Computed values

- Si2BAs (space group I-42d), (112) slab: r2SCAN+rVV10 γ_surf 1.63 J/m²
- Sc2PtSi (space group Amm2), (001) slab: r2SCAN+rVV10 γ_surf 1.36 J/m²
- Sc2Mn3RhSi4 (space group P-4m2), (001) slab: r2SCAN meta-GGA γ_surf 1.81 J/m²
- BaSrLaBiO6 (space group P-1), (001) surface: r2SCAN+rVV10 γ_surf 1.07 J/m²